[HSE06+D3] PtS2 [P-3m1]: calculated energy gap = 0.70 eV; vs experimental value: band gap = 0.95 eV
[HSE06] zinc-blende CdSe [F-43m]: calculated energy gap = 1.52 eV; vs experimental value: band gap = 1.67 eV (zincblende)
[r2SCAN] Fe6Zn2C [Fm-3m]: calculated energy gap = 0.00 eV
[HSE06] NaLaOsH6 [F-43m]: calculated energy gap = 3.73 eV
[HSEsol] CaAg8Al7Te16 [#82]: calculated energy gap = 0.00 eV
[r2SCAN+rVV10] Rb4OI2 [#139]: calculated energy gap = 1.20 eV
[HSE06] CuAu-ordered silver indium diselenide: calculated energy gap = 0.71 eV; vs experimental value: AgInSe2 (chalcopyrite, I-42d): band gap = 1.2 eV (298 K)
[HSE06] Cu3SbS3 [#19]: calculated energy gap = 2.04 eV; vs experimental value: Cu3SbS3 (phase not stated): band gap = 1.83 eV (approximate value)